Calculated properties

According to DD-r2SCAN, Ge_Si in 4H-SiC (in its lowest form at each charge) (remark: not checked against measurements) has a minimum principal component of the elastic dipole tensor for q = 0 (positive = expansive) of 4.2 eV, a median of the three elastic dipole tensor eigenvalues for the defect with charge 0 (positive when the crystal tends to expand) of 4.3 eV and a highest principal component of the elastic dipole tensor, P_max (charge state 0, positive for expansion of the host) of 4.3 eV.

According to DFT-PBEsol, Mnᵢ in baddeleyite (ZrO₂) (in the lowest form on its migration path) (remark: a rival form or path lies close; the supercell may bias an open shell's anisotropy; not checked against measurements) has a P_min (q = +3, E_F at VBM), lowest principal value of the elastic dipole tensor P_ij (P > 0 for expansion) of -0.5 eV, a P_2 (principal elastic dipole components ordered P_1 ≤ P_2 ≤ P_3, positive = expansive), q = +3, E_F = E_VBM of 9.4 eV and a P_max(q = +3, E_F = E_VBM), largest eigenvalue of the elastic dipole tensor (positive = expansion) of 16.8 eV.

According to DD-r2SCAN, Cᵢ in Si (in its lowest form at each charge) has a P_min (q = +1, E_F at VBM), lowest principal value of the elastic dipole tensor P_ij (P > 0 for expansion) of -3.6 eV, a P_2 (principal elastic dipole components ordered P_1 ≤ P_2 ≤ P_3, positive = expansive), q = +1, E_F = E_VBM of 6.4 eV and a P_max(q = +1, E_F = E_VBM), largest eigenvalue of the elastic dipole tensor (positive = expansion) of 15.0 eV.

At the DFT (r2SCAN) level, Hf_In in bixbyite In₂O₃ (Ia-3) (in its lowest form at each charge) (remark: not checked against measurements) shows a P_min (q = +1, E_F at VBM), lowest principal value of the elastic dipole tensor P_ij (P > 0 for expansion) of -1.7 eV, a P_2 (principal elastic dipole components ordered P_1 ≤ P_2 ≤ P_3, positive = expansive), q = +1, E_F = E_VBM of -1.2 eV and a P_max(q = +1, E_F = E_VBM), largest eigenvalue of the elastic dipole tensor (positive = expansion) of -0.8 eV.

According to DFT (r2SCAN), Niᵢ in Ge (in its lowest form at each charge) has a minimum principal component of the elastic dipole tensor for q = 0 (positive = expansive) of 2.4 eV, a median of the three elastic dipole tensor eigenvalues for the defect with charge 0 (positive when the crystal tends to expand) of 2.4 eV and a highest principal component of the elastic dipole tensor, P_max (charge state 0, positive for expansion of the host) of 5.4 eV.

At the DFT (r2SCAN) level, Ir_Hf in baddeleyite-type HfO₂ (in its lowest form at each charge) (remark: not checked against measurements) shows a P_min (q = -1, E_F at VBM), lowest principal value of the elastic dipole tensor P_ij (P > 0 for expansion) of -6.3 eV, a P_2 (principal elastic dipole components ordered P_1 ≤ P_2 ≤ P_3, positive = expansive), q = -1, E_F = E_VBM of 1.9 eV and a P_max(q = -1, E_F = E_VBM), largest eigenvalue of the elastic dipole tensor (positive = expansion) of 7.2 eV.

At the DFT (r2SCAN) level, C on O's site next to interstitial F in α-quartz SiO2 (P3221) (in its lowest form at each charge) (remark: not checked against measurements) shows a P_min (q = -1, E_F at VBM), lowest principal value of the elastic dipole tensor P_ij (P > 0 for expansion) of 0.6 eV, a P_2 (principal elastic dipole components ordered P_1 ≤ P_2 ≤ P_3, positive = expansive), q = -1, E_F = E_VBM of 3.4 eV and a P_max(q = -1, E_F = E_VBM), largest eigenvalue of the elastic dipole tensor (positive = expansion) of 9.5 eV.

At the DFT (r2SCAN) level, Niᵢ in zinc-blende SiGe (F-43m) (an ordered alloy, in its lowest form at each charge) (remark: not checked against measurements) shows a minimum principal component of the elastic dipole tensor for q = 0 (positive = expansive) of 2.1 eV, a median of the three elastic dipole tensor eigenvalues for the defect with charge 0 (positive when the crystal tends to expand) of 2.1 eV and a highest principal component of the elastic dipole tensor, P_max (charge state 0, positive for expansion of the host) of 4.8 eV.

According to DFT (r2SCAN), Cᵢ in cubic ZrN (in the lowest form on its migration path) (remark: not checked against measurements) has a lowest principal value of the force dipole tensor (positive when it dilates the crystal) of 11.0 eV, an intermediate eigenvalue of the elastic dipole tensor (positive for lattice expansion) of 22.1 eV and a largest principal value of the elastic dipole tensor (positive for lattice expansion) of 22.1 eV.

At the DFT (r2SCAN) level, Oᵢ in β-Ga₂O₃ (in its lowest form at each charge) (remark: not checked against measurements) shows a P_min (q = -2, E_F at VBM), lowest principal value of the elastic dipole tensor P_ij (P > 0 for expansion) of -1.8 eV, a P_2 (principal elastic dipole components ordered P_1 ≤ P_2 ≤ P_3, positive = expansive), q = -2, E_F = E_VBM of 16.9 eV and a P_max(q = -2, E_F = E_VBM), largest eigenvalue of the elastic dipole tensor (positive = expansion) of 23.7 eV.

At the DD-r2SCAN level, Ge on Al's site next to Si on Al's site in wurtzite AlN (P63mc) (in its lowest form at each charge) (remark: the pair may not be bound; not checked against measurements) shows a P_min (q = +2, E_F at VBM), lowest principal value of the elastic dipole tensor P_ij (P > 0 for expansion) of -11.0 eV, a P_2 (principal elastic dipole components ordered P_1 ≤ P_2 ≤ P_3, positive = expansive), q = +2, E_F = E_VBM of -10.8 eV and a P_max(q = +2, E_F = E_VBM), largest eigenvalue of the elastic dipole tensor (positive = expansion) of 9.3 eV.

At the hybrid DFT (HSE06) level, F_N in GaN (in its lowest form at each charge) (remark: not checked against measurements) shows a P_min (q = +2, E_F at VBM), lowest principal value of the elastic dipole tensor P_ij (P > 0 for expansion) of 4.9 eV, a P_2 (principal elastic dipole components ordered P_1 ≤ P_2 ≤ P_3, positive = expansive), q = +2, E_F = E_VBM of 10.4 eV and a P_max(q = +2, E_F = E_VBM), largest eigenvalue of the elastic dipole tensor (positive = expansion) of 10.4 eV.

At the DFT (r2SCAN) level, Cd_Si in beta-Si₃N₄ (in its lowest form at each charge) (remark: the supercell may bias an open shell's anisotropy; not checked against measurements) shows a P_min (q = -1, E_F at VBM), lowest principal value of the elastic dipole tensor P_ij (P > 0 for expansion) of 19.2 eV, a P_2 (principal elastic dipole components ordered P_1 ≤ P_2 ≤ P_3, positive = expansive), q = -1, E_F = E_VBM of 25.2 eV and a P_max(q = -1, E_F = E_VBM), largest eigenvalue of the elastic dipole tensor (positive = expansion) of 30.3 eV.

According to hybrid DFT (HSE06), Sn on Ti's site in anatase TiO2 (I41/amd) (in its lowest form at each charge) (remark: the supercell may bias an open shell's anisotropy; not checked against measurements) has a P_min (q = +1, E_F at VBM), lowest principal value of the elastic dipole tensor P_ij (P > 0 for expansion) of 8.3 eV, a P_2 (principal elastic dipole components ordered P_1 ≤ P_2 ≤ P_3, positive = expansive), q = +1, E_F = E_VBM of 10.7 eV and a P_max(q = +1, E_F = E_VBM), largest eigenvalue of the elastic dipole tensor (positive = expansion) of 14.2 eV.

At the DFT (r2SCAN) level, V_O–V_O in monoclinic InGaZnO₄ (P2/m) (with its cations ordered, in its lowest form at each charge) (remark: not checked against measurements) shows a minimum principal component of the elastic dipole tensor for q = 0 (positive = expansive) of -18.2 eV, a median of the three elastic dipole tensor eigenvalues for the defect with charge 0 (positive when the crystal tends to expand) of -16.9 eV and a highest principal component of the elastic dipole tensor, P_max (charge state 0, positive for expansion of the host) of -8.6 eV.

At the hybrid DFT (HSE06) level, Si_C–N_C in diamond (C) (in its lowest form at each charge) shows a minimum principal component of the elastic dipole tensor for q = 0 (positive = expansive) of 19.9 eV, a median of the three elastic dipole tensor eigenvalues for the defect with charge 0 (positive when the crystal tends to expand) of 23.5 eV and a highest principal component of the elastic dipole tensor, P_max (charge state 0, positive for expansion of the host) of 45.6 eV.

According to DD-r2SCAN, Pd_Al in α-Al₂O₃ (in its lowest form at each charge) (remark: not checked against measurements) has a P_min (q = +1, E_F at VBM), lowest principal value of the elastic dipole tensor P_ij (P > 0 for expansion) of 5.9 eV, a P_2 (principal elastic dipole components ordered P_1 ≤ P_2 ≤ P_3, positive = expansive), q = +1, E_F = E_VBM of 5.9 eV and a P_max(q = +1, E_F = E_VBM), largest eigenvalue of the elastic dipole tensor (positive = expansion) of 13.4 eV.